Simulation summary

compound; space group; case; theory; result
trigonal HfSn₂S₂Se₄; P3m1; -; PET-OMAD-S+D3(BJ) (machine-learned potential); V/N 22.6 Å³/atom
2H-tungsten diselenide; -; uniaxial [112̄0] strain of -0.5%; r²SCAN+D3(BJ); "E_strain 0.332 meV per atom; uniaxial normal stress (compression negative) -0.992 GPa"
tetragonal In₂Rh₃Nb; P4/mmm; -; MS-PBEl; V/N 16.2 Å³/atom
cubic perovskite BaNbO3; Pm-3m; -; DFT (PBEsol); "Poisson's ratio (Voigt–Reuss–Hill average) 0.278; polycrystalline longitudinal sound velocity 6.813 km/s; polycrystalline transverse sound velocity 3.781 km/s; θD from elastic constants 526.7 K"